Computed values

[HSE] c-BAs, Al in an interstitial position (Alᵢ), ground-state configuration along the migration path (remark: not checked against measurements): diagonal component of the isotropic elastic dipole tensor, P_11 = P_22 = P_33 (charge state +3, E_F at VBM, positive for lattice expansion) = 15.0 eV
[r²SCAN] zinc-blende ZnS (space group F-43m, No. 216), substitutional Co on the Zn site (Co_{Zn}), lowest-energy configuration for each charge state (remark: not checked against measurements): one third of the trace of the isotropic elastic dipole tensor, Tr(P)/3, in the 0 charge state (positive if the defect expands the lattice) = -1.0 eV